Calculated properties

crystal, symmetry, system, functional, result
Hf2 Te8 Ti1 Zr1, "P2/m, No. 10", -, PBE+D3(BJ), mass density 7.638 g cm⁻³; average nearest-neighbor distance ⟨d_NN⟩ 2.828 angstrom; lattice parameter a 6.655 angstrom; b 3.831 angstrom; c-axis lattice parameter 12.94 angstrom; angle β between the conventional lattice vectors a and c 90.16 deg
Cl1 Li3 O1, "Pm-3m, No. 221", "Te_Cl defect, 1 in 8", PET-OMat-S (machine-learned potential), substitution energy 3.4 eV